DFT results

We ran PBEsol+DMFT on rhombohedral CuLaF6 [#166] and found that its computed E_gap is 4.32 eV. We ran HSE06 hybrid DFT on cubic FeAc2NaS6 [#225] and found that its net magnetization is 0.30 μB/atom. We ran DFT-LDA on trigonal Mo6NbTaTi [#149] (biaxial ε∥ = +1.5%, (0001) plane) and found that its electronic DOS in a window of about ±0.2 eV centered on the Fermi energy is 0.749 states/eV per atom. When orthorhombic ordered Mg0.25Cd0.75Se0.5Te0.5 [#65] is calculated with MACE-MPA-0 (machine-learned potential) (remark: without LO-TO splitting), the top zone-centre optical mode is 179 cm^-1. When rhombohedral TlKI2 [#166] (under 4 GPa pressure) is calculated with HSE06 hybrid DFT, the effective mass of electrons is 0.36 m_e. We ran DFT (PBEsol) on tetragonal Zr2SrPbO6 [#123] (under 6 GPa pressure) and found that its volume per atom is 13.7 Å^3/atom. We ran optB88-vdW on tetragonal tungstia [#113] (ε_[001] = -0.8%, uniaxial) (remark: doubtful) and found that its hole conductivity effective mass (directional harmonic mean) is 1.702 m_e. We ran r2SCAN meta-GGA on rhombohedral Fe3TiHfSb2 [#160] (at the lattice parameters of HfTiFe3As2) and found that its computed direct band gap is 1.149 eV.